First-principles data

HSE06 ΔSCF on r²SCAN+rVV10 geometries gives an O atom (in Cl3HMoO; bonded to H and Mo, and to Hf of the surface) of the adsorbed product of the step O-MoCl4* + H2O → O-MoCl3(OH)* + HCl (earlier: MoCl5 binds at O-H and loses Cl as HCl) on hydroxylated (-111) face of monoclinic-phase HfO2 bearing 2.3 terminal and 2.3 bridging OH groups per square nanometer (θ = 0.76 nm⁻²) (remark: its lab check passed, but had no case like this; the product may have lower forms) an O 1s core ionization energy (relative to the vacuum level of the surface with no adsorbate, calibrated using one experimental peak) of 536.88 eV and an oxygen 1s core-electron binding energy shift (ΔCEBE) from the same level in the substrate of 1.69 eV.
r²SCAN+rVV10//rev-vdW-DF2 predicts that the reaction RuF5* → RuF4* + F* on Al-terminated RuAl(100) precovered with 14.9 Al per nm² (1.07 nm² cell) (remark: the same calculation in rev-vdW-DF2 missed its lab check on clean surfaces' barriers; the surface itself rearranges; the layer is metastable; further bonds break past the saddle) has a transition-state energy referenced to the vapour-phase reactant of -7.95 eV and a transition-state destabilisation relative to the clean surface, both energies referenced to the gas (positive = less stable) of 0.54 eV.